Compound	Symmetry	System	Theory	E_form [eV/atom]
FrK2TaO4	I-42m, No. 121	-	DFT (r2SCAN)	-2.42
Pb5HgTe6	C2/m, No. 12	-	DFT-PBEsol	-0.29
La2AuAl7	P4mm, No. 99	-	DFT-PBEsol	-0.51
TlInBi2S4	R-3m	1 + 1 superlattice	DFT (r2SCAN)	-0.47